Calculated properties

Calculations on the (20-1) facet of lanthanum oxysulfate [C2/c] with band alignment (HSE06, as a correction to r2SCAN+rVV10) yield a limiting barrier from rutile TiO2 by HSE06 of -1.12 eV, a barrier for holes from rutile TiO2 by HSE06 of -1.12 eV and a barrier for electrons from rutile TiO2 by HSE06 at the most stable face of 4.51 eV.
With band alignment (HSE06, as a correction to r2SCAN+rVV10), we obtain for the (10-2) surface of Cd2TeCl3 [P21/c] a limiting barrier from rutile TiO2 by HSE06 of -1.27 eV, a barrier for holes from rutile TiO2 by HSE06 of -1.27 eV and a barrier for electrons from rutile TiO2 by HSE06 at the most stable face of 1.03 eV.